{"formula": "2H-AlN", "case": "O(N)–O(N) pair, charge -1, spin 1/2, about C1 symmetry, nucleus: Al with 1 O at 1.91 Å and 3 N at 1.93 to 1.98 Å, with the most spin", "xc": "HSE06", "remark": "this charge is never the stable one", "quadrupole coupling eQVzz/h of ²⁷Al [MHz]": -2.67, "field-gradient asymmetry η": 0.43, "net spin on the atom (in its Voronoi cell) [electrons]": 0.188, "net s spin on the atom (in its PAW sphere) [electrons]": 0.022, "net p spin on the atom (in its PAW sphere) [electrons]": 0.034, "net d spin on the atom (in its PAW sphere) [electrons]": 0.011}
{"formula": "α-Al2O3", "case": "Pd(Al) center, charge -1, spin 1, about C3 symmetry, nucleus: Al with 6 O at 1.79 to 2.01 Å, 3.22 Å from the atom with the most spin, mean of 3 alike", "xc": "DD-PBE0 on HSE06 geometries", "quadrupole coupling eQVzz/h of ²⁷Al [MHz]": -5.05, "net spin on the atom (in its Voronoi cell) [electrons]": 0.000}
{"formula": "alpha-quartz SiO2", "sg": "P3221", "case": "Al on Si's site next to S on O's site, charge 0, spin 1/2, about C1 symmetry, nucleus: Al with 3 O at 1.69 to 1.71 Å and 1 S at 2.33 Å, part of the defect, 2.33 Å from the atom with the most spin", "xc": "DD-PBE0 on HSE06 geometries", "quadrupole coupling eQVzz/h of ²⁷Al [MHz]": 20.5, "net spin on the atom (in its Voronoi cell) [electrons]": -0.006}